First-principles data

## Co2ZrAs2 (I4/mmm, No. 139)
MACE-MPA-0 (machine-learned potential) results
VRH shear modulus G: 22.19 GPa
VRH-averaged elastic modulus E: 63.19 GPa
elastic stiffness coefficient c11: 217.0 GPa
elastic stiffness coefficient c12: 90.52 GPa
elastic stiffness coefficient c13: 115.8 GPa
elastic stiffness coefficient c33: 165.7 GPa

## Ag2SeI4 (I4/m)
PBEsol results
B_0: 12 GPa

## TaWTiC3 (P3m1, No. 156)
PBEsol+DMFT results
largest local d moment surviving at long times in the paramagnet: 0.065 μB
highest instantaneous on-site magnetic moment of the d electrons: 1.509 μB
quasi-particle mass in units of the bare band mass: 1.024

## La3AuZn2 (P4/mmm)
vdW-DF2 results
calculated band-gap energy: 0.00 eV

## NiTeSe (P3m1, No. 156), same cell size and shape as PdTeSe
r2SCAN results
in-plane ρ_0 × λ (⊥ c): 17.19 10⁻¹⁶ Ω m²
c-axis resistivity–mean free path product: 20.25 10⁻¹⁶ Ω m²

## TiNb6In (Pm-3)
SOGGA11 results
lowest zone-centre optic mode frequency (negative when imaginary): 77.49 cm-1

## LiNaK2SSe (Pmm2, No. 25), +0.5% (100) biaxial strain
HSE12s results
calculated band-gap energy: 3.48 eV

## ZnBe3SeTe3 (Pm, No. 6)
HSE03 results
electron effective mass: 0.30 m₀

## K2RbP (Fm-3m, No. 225)
HSEsol results
calculated band-gap energy: 1.58 eV

## CoV2Si2 (Immm, No. 71)
r2SCAN results
mean atomic volume: 12.4 Å³ per atom

## AlGa5P4As2 (P3m1, No. 156), +1% [11-20] uniaxial strain
PBEsol results
mean atomic volume: 21.3 Å³ per atom

## Sc3LuB8 (P6/mmm, No. 191)
r2SCAN results
remark: doubtful
largest normal-mode wavenumber at the simulation cell's Brillouin-zone center: 779.3 cm-1